Simulation summary

crystal & symmetry & case & theory & remark & result & experimental value \\
\hline
Al1 Se4 V1 & No. 10 & - & optB86b-vdW & doubtful: it includes the strain energy of another functional's geometry & E_f -0.63 eV atom⁻¹ & - \\
CuPt-ordered In0.5Ga0.5Sb & - & - & PW91 & doubtful: it includes the strain energy of another functional's geometry & E_f -0.14 eV atom⁻¹ & - \\
ordered In0.25Ga0.75As0.75P0.25 & No. 38 & - & PET-MAD-S 1.6 (machine-learned potential) & - & V/N 23.6 A^3/atom & - \\
C2 K2 Pt1 & No. 164 & copper at the platinum position (Cu(Pt)), on 1 of 6 sublattice sites & DFT (PBEsol) & doubtful & ΔE_sub 1.39 eV & - \\
ZrGe2 & Cmcm & (001) surface, 5.7 Å film & DFT (PBE) & - & calculated E_g 0.00 eV & bulk ZrGe2 (oC12 (ZrSi2), Cmcm): band gap 0 eV (a metal, no gap) \\
Nb2 Sn1 V1 & No. 40 & - & DFT-LDA & doubtful: it includes the strain energy of another functional's geometry & E_f -0.10 eV atom⁻¹ & - \\
Au & - & (111) film, about 12 Å thick, with Ag for the outermost Au & DFT (PBE) & - & N(E) within ~0.2 eV of E_F 0.288 states/eV per atom & - \\
C4 Ru1 Sc3 & No. 71 & (100) face, d_slab = 8.2 Å & DFT (r2SCAN) & - & calculated E_g 0.00 eV & - \\
ordered Ga0.5Al0.5N & No. 8 & neutral native aluminum interstitial (Al(i)), 36-atom supercell & DFT (PBEsol) & - & largest host-atom relaxation distance 1.124 Å & - \\
BaSnF4 (barium tetrafluorostannate) & No. 129 & ultrathin sheet, number of layers: 2 & SCAN & - & ionization energy 5.93 eV & - \\
EuRh2As2 & I4/mmm & - & DFT (PBEsol) & - & calculated E_g 0.00 eV & - \\
Ga2Al2P3Cl3 & C2 & (100) surface, 20.5 Å film & HSE06@PBE & - & calculated E_g 1.95 eV & - \\
Cd3HgSe4 & P-43m & - & DFT (PBE) & - & V/N 30.1 A^3/atom & - \\
monoclinic zirconia & No. 14 & (001) face, d_slab = 10.6 Å & DFT (r2SCAN) & doubtful: the cells may differ in a second way, such as a distortion that only some of them made, so their differences needn't come from the stated change & conduction band minimum below the vacuum level 3.12 eV & ZrO2 (phase not stated): electron affinity 2.4 eV \\
Co2 Ni1 Si6 & No. 12 & neutral interstitial oxygen (O(i)), 36-atom supercell & DFT (PBE) & - & largest host-atom relaxation distance 0.325 Å & - \\
S1 Se3 Sn1 Ti1 & No. 6 & ultrathin sheet, number of layers: 3 & PBE+D3(BJ) & - & avg. NN distance r_NN 2.540 Å; thickness between the outermost atoms 15.10 Å; average interlayer spacing 5.966 Å & - \\